Simulation summary

compound & space group & method & result \\
\hline
NaCa4(BO3)3 & Ama2 & r2SCAN shifted to the HSE06 gap & photon energy hν at the 1 per micron onset of direct absorption 6.62 eV; computed blueshift of the absorption onset from the bandgap 0.71 eV; photon energy hν at the 10 per micron onset of direct absorption 7.59 eV; linear absorption coefficient (direct transitions, 589 nm) 0.00 per μm; η$_{max}$ of an ideal 0.5 μm thick solar cell (direct transitions only) 0.0 % \\
La$_5$Au$_4$In & P4/mmm & r²SCAN & interband ε$_2$ at 0.5 eV 73; interband ε$_2$ at 0.75 eV 38; interband ε$_2$ at 1 eV 28; interband ε$_2$ at 1.25 eV 23; interband ε$_2$ at 1.5 eV 19; interband ε$_2$ at 2 eV 18 \\
Rb2SrThO4 & P2/m & HSE & computed direct gap E$_g$^dir 4.50 eV; computed fundamental gap including spin–orbit effects 4.36 eV; computed E$_g$^dir (with SOC) 4.39 eV \\
Mn$_5$P & Cmmm & r²SCAN & magnetic polarization J 0.37 T; spin polarization P at the Fermi energy 18 % \\
Ag$_3$(CO$_3$)$_2$ & P$\bar{1}$ & r2SCAN+rVV10 & splitting between the top valence band and the next same-spin band 0.47 eV \\
HfPd$_{6}$V & P4/mmm & r²SCAN & atomic volume 15.2 Å^3/atom \\
V$_6$AlP & Pm$\bar{3}$ & r²SCAN & V magnetic moment 0.14 Bohr magnetons \\
TiGeTe$_6$ & C2/m & r2SCAN+rVV10 shifted to the HSE06 gap & computed blueshift of the absorption onset from the bandgap 0.25 eV; photon energy hν at the 10 per micron onset of direct absorption 1.02 eV; linear absorption coefficient (direct transitions, 589 nm) 55 per μm; η$_{max}$ of an ideal 0.5 μm thick solar cell (direct transitions only) 14.7 % \\
CeAgTeS & R$\bar{3}$m & HSE & computed direct gap E$_g$^dir 2.64 eV \\
Ti$_5$MnCo$_6$ & Cmmm & r²SCAN & second-order elastic constant C$_{11}$ 293 GPa; second-order elastic constant C$_{12}$ 89.8 GPa; second-order elastic constant C$_{13}$ 107 GPa; second-order elastic constant C$_{22}$ 295 GPa; second-order elastic constant C$_{23}$ 103 GPa; second-order elastic constant C$_{33}$ 278 GPa \\
NaLiFeCl$_5$ & C2/c & r2SCAN+U+rVV10 & atomic volume 23.9 Å^3/atom \\
Ta$_2$ReSeS$_5$ & Cm & r2SCAN+rVV10 & formation energy -1.04 eV per atom \\